According to HSE06, Sr2NiCoO6 in No. 139 has a sizes of the largest moments within atomic spheres (Co) of 2.47 μB, a sizes of the largest moments within atomic spheres (Ni) of 1.06 μB and a sizes of the largest moments within atomic spheres (O) of 0.21 μB. At the HSE06 level, Mn5SnBr12 in C2/m shows a sizes of the largest moments within atomic spheres (Mn) of 4.58 μB. According to HSE06, SrCr2PaO8 in No. 119 has a sizes of the largest moments within atomic spheres (Cr) of 1.51 μB. At the HSE06 level, Li2Cr3NbO8 in No. 186 shows a sizes of the largest moments within atomic spheres (Cr) of 2.42 μB.